{"compound": "copper dialuminide", "space_group": "I4/mcm, no. 140", "system": "cobalt impurity atoms dissolved, chemical potentials bounded by the elemental phases or spontaneous vacancy formation, competing compounds not considered", "method": "PBEsol on r2SCAN geometries", "remark": "the same calculation in r2SCAN missed its lab check; this route is in doubt", "equilibrium activation energy of diffusion by Al vacancies, from its most stable site (Cu-rich) [eV]": 3.20, "equilibrium activation energy of diffusion by Al vacancies, from its most stable site (Al-rich) [eV]": 4.24}
{"compound": "TiAl3", "space_group": "I4/mmm", "system": "dissolved Li, rich limits set by the pure elements or spontaneous vacancies, ignoring other compounds", "method": "optB86b-vdW on r2SCAN geometries", "remark": "the same calculation in r2SCAN missed its lab check; this route is in doubt", "equilibrium activation energy of diffusion by Al vacancies, from its most stable site (Ti-rich) [eV]": 2.66, "equilibrium activation energy of diffusion by Al vacancies, from its most stable site (Al-rich) [eV]": 4.44}
{"compound": "Al3Sc", "space_group": "Pm-3m", "system": "dissolved W, rich limits set by the pure elements or spontaneous vacancies, ignoring other compounds", "method": "r²SCAN", "remark": "this method missed its lab check", "equilibrium activation energy of diffusion by Al vacancies, from its most stable site (Al-rich) [eV]": 4.66, "equilibrium activation energy of diffusion by Al vacancies, from its most stable site (Sc-rich) [eV]": 3.05}